First-principles data

crystal, symmetry, case, theory, remark, work function Φ [eV], observed
DyFe2Ge2 (100) surface, #139, 4.0 Å film, GGA-PBE, -, 4.12, -
HfN2Ti (110) surface, #123, 6.5 Å film, r²SCAN, -, 2.19, -
Ti2CN, P4/mmm, "(110) surface, 8.6 Å film", GGA-PBEsol, -, 3.62, -
Ga3Ti, -, "(100) film, about 8 Å thick, with Ge for the outermost Ga", r²SCAN, -, 4.34, -
Nb, Im-3m, "(001) surface, 11.6 Å film", GGA-PBE, -, 3.56, "work function = 4.02 eV (bcc, single crystal, (001) face)"
B4Fe, -, "(010) film, about 8 Å thick, with C for the outermost B", GGA-PBEsol, doubtful, 5.74, -
GdLi, Pm-3m, "(110) surface, 5.2 Å film", r2SCAN+D4, -, 3.25, -
Zr2Ni, I4/mcm, "(101) surface, 4.0 Å film", GGA-PBEsol, -, 3.63, -
CGe2Sn3 (11-20) surface, #156, 6.1 Å film, GGA-PBE, -, 4.25, -
MoRu (11-20) surface, #166, 8.3 Å film, GGA-PBEsol, -, 4.01, -
AlIn6, -, "(100) film, about 12 Å thick", GGA-PBEsol, -, 3.76, -
TiW5 (010) surface, #65, 13.5 Å film, GGA-PBEsol, -, 4.96, -
β-Co (111) surface, -, 18.0 Å film, GGA-PBEsol, -, 5.19, "Co (fcc, Fm-3m): work function = 5 eV"
GeNiPtSi (100) surface, #31, 7.1 Å film, GGA-PBE, -, 4.74, -
PtSi2Ti (010) surface, #26, 19.9 Å film, optB86b-vdW, -, 4.88, -
GeSiZr (001) surface, #15, 11.3 Å film, GGA-PBE, -, 3.50, -
PdS3Se2Ta2Te, -, sheet, AM05, doubtful, 5.25, -
SiTeZr (100) surface, #129, 5.5 Å film, rSCAN, -, 4.59, -
Ge2HfSn (11-20) surface, #160, 8.7 Å film, LDA, "doubtful: the cells may differ in a second way, such as a distortion that only some of them made, so their differences needn't come from the stated change", 4.63, -
Cr2N5Ti3 (100) surface, #12, 8.4 Å film, GGA-PBEsol, -, 4.56, -
Ta2Ti (0001) surface, #164, 8.5 Å film, GGA-PBE, -, 3.64, -
RbC8, P6/mmm, "(10-10) surface, 8.6 Å film", GGA-PBE, -, 2.93, -
S3Se3Sn2Ti, #146, "sheet, 2 layers", LDA, doubtful, 6.19, -
WMoGeSi3, Amm2, "(010) surface, 9.1 Å film", LDA, -, 4.56, -
CuTa (10-10) surface, #166, 6.5 Å film, GGA-PBE, -, 4.38, -
CN2Zr3 (001) surface, #139, 20.8 Å film, GGA-PBEsol, -, 2.48, -
HfSeTe, #156, "sheet, 3 layers", LDA, doubtful, 5.13, -
YP, Fm-3m, "(001) surface, 14.0 Å film", r²SCAN, -, 3.99, -
4Hb-Se2Ta, -, "sheet, 4 layers", r2SCAN+D3(BJ), doubtful, 5.54, -
BrClN2Ti2, -, "neutral Ti vacancy (site 2 of 2) in a sheet, 24-atom cell", GGA-PBEsol, doubtful, 6.63, -
CoGeNiSi (110) surface, #25, 8.9 Å film, r²SCAN, "doubtful: the cells may differ in a second way, such as a distortion that only some of them made, so their differences needn't come from the stated change", 4.84, -
AgHf2 (100) surface, #139, 8.0 Å film, GGA-PBE, -, 3.47, -